PaHCl [R-3m, no. 166]; r2SCAN+rVV10; intensity reflection coefficient at 450 nm 33 %; intensity reflection coefficient at 550 nm 34 %; intensity reflection coefficient at 633 nm 43 %; intensity reflection coefficient at 650 nm 45 %
AgLaCa [I4mm, no. 107]; r²SCAN; avg. Bader vol. (Ca) 18.6 Å3; avg. Bader vol. (La) 39.1 Å3; avg. Bader vol. (Ag) 37.0 Å3